First-principles data

ZrCrNi4Te6 [Pm]
functional: rev-vdW-DF2
heat of formation: -0.3 eV/atom

PtTl2F6 [P-3m1], +3% uniaxial strain along [1-100], other dimensions held
functional: DFT-HSE06
calculated direct band gap: 4.003 eV
median photon energy hν for optical transitions: 8.604 eV

PtWS4 [C2/m]
functional: r²SCAN+rVV10
average distance from the W site to its 6 nearest neighbors: 2.413 angstrom

CoPd2PtSe6 [R-3]
functional: PBEsol+DMFT
largest long-lived d-shell local moment in the paramagnetic state: 0.309 μ_B
max. instantaneous d moment: 1.430 μ_B
quasi-particle mass in units of the bare band mass: 1.170